With transition-state theory with Eckart tunneling on r²SCAN-D4//ωB97X-D3(BJ), we obtain for the gas-phase reaction Mo(MeCp)(CO)(NO) + SiF(OH)(OSiH3)2 → MoH(OSiF(OSiH3)2)(MeCp)(CO)(NO) (second reactant: a molecular model of a silanol beside a fluoride; surface modeled: silica) (remark: not checked against measurements; overstated, as the saddle lies below the reactants) a log10 k_HPL at 100 °C (k in cm³/molecule/s) of -10.9, a log10 k_HPL at 200 °C (k in cm³/molecule/s) of -12.3, a log10 k_HPL at 300 °C (k in cm³/molecule/s) of -13.2 and a log10 k_HPL at 400 °C (k in cm³/molecule/s) of -13.9.

Calculations on the abstraction Zn(CH3)2(g) + Cl(g) → Zn(CH2)(CH3)(g) + HCl(g) with transition-state theory with Eckart tunneling on PBE0-D3(BJ)//ωB97X-D3(BJ) (remark: overstated, as the saddle lies below the reactants; the pair may be trapped as a complex) yield a log10 k_HPL at 100 °C (k in cm³/molecule/s) of -9.4, a log10 k_HPL at 200 °C (k in cm³/molecule/s) of -9.3, a log10 k_HPL at 300 °C (k in cm³/molecule/s) of -9.3 and a log10 k_HPL at 400 °C (k in cm³/molecule/s) of -9.3.

With transition-state theory with Eckart tunneling on PBE0-D3(BJ)//ωB97X-D3(BJ), we obtain for the gas-phase protonolysis CpRh(C2H4)2 + PH3 → Rh(C2H4)2(PH2) + CpH (remark: the same calculation in ωB97M-V missed its lab check on rates) a log10 k_HPL at 100 °C (k in cm³/molecule/s) of -30.3, a log10 k_HPL at 200 °C (k in cm³/molecule/s) of -26.8, a log10 k_HPL at 300 °C (k in cm³/molecule/s) of -24.5 and a log10 k_HPL at 400 °C (k in cm³/molecule/s) of -22.9.

With transition-state theory with Eckart tunneling on r²SCAN-D4//ωB97X-D3(BJ), we obtain for the gas-phase abstraction Cu(P(CH3)3)Cp + H → Cu(P(CH2)(CH3)2)Cp + H2 (remark: not checked against measurements) a log10 k_HPL at 100 °C (k in cm³/molecule/s) of -10.9, a log10 k_HPL at 200 °C (k in cm³/molecule/s) of -10.8, a log10 k_HPL at 300 °C (k in cm³/molecule/s) of -10.7 and a log10 k_HPL at 400 °C (k in cm³/molecule/s) of -10.6.

Calculations on the gas-phase oxygen transfer Mo(EtCp)2 + N2O → MoO(EtCp)2 + N2 with transition-state theory with Eckart tunneling on PW6B95-D3(BJ)//ωB97X-D3(BJ) (remark: the same calculation in ωB97M-V missed its lab check on rates; in ωB97M-V at 300 °C it's limited by collisions, so only an upper bound; needs a change of spin, so may be far slower; another path, which needs no crossing of spins, may set the rate; overstated, as the saddle lies below the reactants; a far lower saddle may exist) yield a log10 of the singlet-channel high-pressure limiting rate coefficient in cm³ molecule⁻¹ s⁻¹ at 100 °C of -9.4, a log10 of the singlet-channel high-pressure limiting rate coefficient in cm³ molecule⁻¹ s⁻¹ at 200 °C of -9.4, a log10 of the singlet-channel high-pressure limiting rate coefficient in cm³ molecule⁻¹ s⁻¹ at 300 °C of -9.4 and a log10 of the singlet-channel high-pressure limiting rate coefficient in cm³ molecule⁻¹ s⁻¹ at 400 °C of -9.5.

Calculations on the abstraction reaction Ti(CH3)Cl3 + OH → Ti(CH2)Cl3 + H2O in the gas phase with transition-state theory with Eckart tunneling on PW6B95-D3(BJ)//ωB97X-D3(BJ) (remark: not checked against measurements) yield a log10 k_HPL at 100 °C (k in cm³/molecule/s) of -11.9, a log10 k_HPL at 200 °C (k in cm³/molecule/s) of -11.9, a log10 k_HPL at 300 °C (k in cm³/molecule/s) of -11.9 and a log10 k_HPL at 400 °C (k in cm³/molecule/s) of -11.9.

With transition-state theory with Eckart tunneling on CCSD(T)//ωB97X-D3(BJ), we obtain for the gas-phase reaction of IrH(CO)3 with CH3CH2I giving the oxidative-addition product IrH(C2H5)I(CO)3 (remark: the same calculation in ωB97M-V missed its lab check on rates; may be far slower at low pressure; backside and radical paths weren't searched; its basis overbinds saddles with such heavy atoms, so the barrier is probably too low) a log10 k_HPL at 100 °C (k in cm³/molecule/s) of -29.7, a log10 k_HPL at 200 °C (k in cm³/molecule/s) of -26.7, a log10 k_HPL at 300 °C (k in cm³/molecule/s) of -24.7 and a log10 k_HPL at 400 °C (k in cm³/molecule/s) of -23.3.

Calculations on the gas-phase protolysis of the iridium precursor Ir(acac)(cod) by H2O2 to give Ir(OOH)(cod) + Hacac (enol) (Hacac: acetylacetone (enol), acac: acetylacetonate, cod: 1,5-cyclooctadiene) with transition-state theory with Eckart tunneling on PW6B95-D3(BJ)//ωB97X-D3(BJ) (remark: the same calculation in ωB97M-V missed its lab check on rates; in ωB97M-V at 300 °C it's limited by the products' separation, so only an upper bound; a species has a lower, rearranged form; a species is a high-lying singlet, not what would really form) yield a log10 k_HPL at 100 °C (k in cm³/molecule/s) of -23.1, a log10 k_HPL at 200 °C (k in cm³/molecule/s) of -20.0, a log10 k_HPL at 300 °C (k in cm³/molecule/s) of -18.7 and a log10 k_HPL at 400 °C (k in cm³/molecule/s) of -18.0.